Simulation summary

[DFT (r2SCAN)] alpha-aluminium oxide in R3̄c, #167, interstitial argon atom (Arᵢ) (remark: the guest may have taken a host atom's site; this charge state isn't settled): distance from the Ar atom to its nearest neighbour, Al (charge +4) = 2.19 Å